Calculated properties

formula	space group	system	method	result
Ti6Al2C	P4/mmm	-	optPBE-vdW	N(E) within ~0.2 eV of E_F 1.017 states/eV per atom
Nb2W3Mo4	P-3m1	-	HLE17	N(E) within ~0.2 eV of E_F 0.565 states/eV per atom
Tl4Pt2S2TeSe	Cm	-	LDA	N(E) within ~0.2 eV of E_F 0.138 states/eV per atom
Co3NbSi4	R3	-	LDA	N(E) within ~0.2 eV of E_F 0.839 states/eV per atom
Cu2Ga2La	I4/mmm	-	revTPSS	N(E) within ~0.2 eV of E_F 0.586 states/eV per atom
γ′-Ni3Al	Pm-3m	+2.4% biaxial strain in the (110) plane	WC	N(E) within ~0.2 eV of E_F 0.965 states/eV per atom; ⟨v_F⟩ 2.278 10⁵ m/s
In2Rh2Sn	P-3m1	-	HSE06	N(E) within ~0.2 eV of E_F 0.334 states/eV per atom
Co4Pt	Immm	at the lattice parameters of Co4Ni	PBEsol	N(E) within ~0.2 eV of E_F 1.021 states/eV per atom; spin polarisation in the vicinity of the Fermi level -51.75 %; maximum spin magnetic moment on a single atom 1.641 μB